DFT results

crystal	space group	case	theory	remark	result
AlBP2	P3m1	+3% uniaxial strain along [1-100], other dimensions held	PBEsol	-	energy relative to the unstrained cell 8.399 meV/atom; uniaxial stress, positive in tension 5.560 GPa
cubic Mg2SiO4 (magnesium orthosilicate)	Fd-3m, no. 227	+0.8% (001) biaxial strain	rigid-ion Morse (force field)	-	energy relative to the unstrained cell 1.195 meV/atom; mean in-plane stress, positive in tension 2.432 GPa
calcium carbide-I	I4/mmm, no. 139	-3% [110] uniaxial strain	PET-OMat-S (machine-learned potential)	-	energy relative to the unstrained cell 4.367 meV/atom; uniaxial stress, positive in tension -3.081 GPa
cuprite cuprous oxide	-	under biaxial strain of +1.5% in the (001) plane, other dimensions fixed	rigid-ion Morse (force field)	-	energy relative to the unstrained cell 3.790 meV/atom; mean in-plane stress, positive in tension 2.992 GPa
O3-NaRhO2	R-3m	+1% biaxial strain in the (11-20) plane	PBE	-	energy relative to the unstrained cell 1.632 meV/atom; mean in-plane stress, positive in tension 2.271 GPa
trigonal SiGe	P-3m1, no. 164	+3.6% [0001] uniaxial strain	GFN1-xTB (tight binding)	-	energy relative to the unstrained cell 11.96 meV/atom; uniaxial stress, positive in tension 4.489 GPa
tetragonal LiBSiO4	I-4, no. 82	under biaxial strain of +1.6% in the (001) plane, other dimensions fixed	PBEsol	-	energy relative to the unstrained cell 2.463 meV/atom; mean in-plane stress, positive in tension 3.103 GPa
CaC2-type barium peroxide	-	+1.2% (001) biaxial strain	r²SCAN	-	energy relative to the unstrained cell 2.299 meV/atom; mean in-plane stress, positive in tension 2.114 GPa
cubic Al (aluminum)	Fm-3m, no. 225	+0.5% (110) biaxial strain	RPBE	doubtful: the k-mesh, or the interpolation on it, may be too coarse	energy relative to the unstrained cell 0.165 meV/atom; mean in-plane stress, positive in tension 0.557 GPa
B1 magnesium oxide	-	-1% (110) biaxial strain	vdW-DF	-	energy relative to the unstrained cell 2.240 meV/atom; mean in-plane stress, positive in tension -3.647 GPa
wurtzite gallium nitride	P63mc, no. 186	-1% [0001] uniaxial strain	PBE	-	energy relative to the unstrained cell 1.397 meV/atom; uniaxial stress, positive in tension -3.160 GPa
trigonal InAlN2	P3m1, no. 156	under biaxial strain of +1.6% in the (0001) plane, other dimensions fixed	r²SCAN	-	energy relative to the unstrained cell 7.583 meV/atom; mean in-plane stress, positive in tension 5.795 GPa